Computed values

fluorinated (0001)-oriented alpha-phase Al₂O₃, fluorine areal density 15.3×10¹⁴ cm⁻², ligand transfer F* + Si(CH3)3(NMe2) → NMe2* + SiF(CH3)3, which hands NMe2 to a top Al atom (originally bonded to 3 O and 3 F), 1.37 nm² cell | r2SCAN+rVV10 | Bader charge of the reacting Al atom at the transition state 2.60 e | Bader charge of the reacting F atom at the transition state -0.90 e | Bader charge of the reacting Si atom at the transition state 2.92 e | Bader charge of the reacting N atom at the transition state -1.47 e
OH-terminated α-cristobalite SiO₂(101), 4.9 single SiOH/nm², reaction O-AlMe2* + N2O → O-AlMe(OMe)* + N2 (oxidant's insertion; following O-H* + AlMe3 → O-AlMe2* + CH4; the grafted Al is bonded to one O and one OH of the surface), 1.63 nm² cell | r2SCAN+rVV10 | Bader charge of the reacting Al atom at the transition state 2.50 e | Bader charge of the reacting C atom at the transition state -0.48 e | Bader charge of the reacting N atom at the transition state 0.08 e | Bader charge of the reacting O atom at the transition state -0.64 e